{"compound": "trigonal Bi2ScBa3O9", "space_group": "P-3m1", "system": "neutral vacancy on the bismuth sublattice (V_Bi), 30-atom cell, from the pure elements", "method": "MS-PBEl", "remark": "doubtful: it includes the strain energy of another functional's geometry", "formation enthalpy [eV]": 7.8}
{"compound": "triclinic BiY6As2S3", "space_group": "P-1", "system": "neutral vacancy on the sulfur sublattice (V_S) (site 2 of 2), 36-atom cell, from the pure elements", "method": "HSE06", "remark": "doubtful: it includes the strain energy of another functional's geometry", "formation enthalpy [eV]": 4.5}
{"compound": "trigonal Ga4NP2As", "space_group": "P3m1", "system": "neutral gallium self-interstitial (Ga_i), 32-atom cell, from the pure elements", "method": "r2SCAN+D3(BJ)-ATM", "remark": "doubtful: a reported test of magnetic order or of stability may not show what is said of it", "formation enthalpy [eV]": 1.0}
{"compound": "tetragonal AuPt12Sb3", "space_group": "P4/mmm", "system": "neutral vacancy on the platinum sublattice (V_Pt) (site 1 of 5), 32-atom cell, from the pure elements", "method": "PBEsol", "formation enthalpy [eV]": 1.0}
{"compound": "tetragonal Y5SiSe4", "space_group": "I4/m", "system": "neutral vacancy on the selenium sublattice (V_Se), 30-atom cell, from the pure elements", "method": "PBEsol", "formation enthalpy [eV]": 4.1}
{"compound": "tetragonal Al3Co2Ru", "space_group": "P4/mmm", "system": "neutral vacancy on the aluminum sublattice (V_Al) (8-fold site), 24-atom cell, from the pure elements", "method": "MACE-MPA-0 (machine-learned potential)", "formation enthalpy [eV]": 3.7}
{"compound": "tetragonal Tl2SeBr6", "space_group": "I4/m", "system": "neutral vacancy on the thallium sublattice (V_Tl), 36-atom cell, from the pure elements", "method": "MACE-MPA-0 (machine-learned potential)", "formation enthalpy [eV]": 1.7}
{"compound": "Ti3WAl2", "space_group": "P4/mmm", "system": "neutral He interstitial, 24-atom cell, from the pure elements", "method": "PBEsol", "formation enthalpy [eV]": 3.3}